Simulation summary

gallium telluride, 2D sheet
functional: r²SCAN
mean in-plane Young's modulus of the sheet: 64.41 N/m

ZrReS4 (P-6m2)
functional: PBE+D3(BJ)
density: 5.830 g/cm³
mean distance to the nearest neighbour: 2.474 Å
lattice constant a: 3.373 Å
lattice constant c: 11.73 Å
mean distance from the Re site to its 6 nearest neighbours: 2.415 Å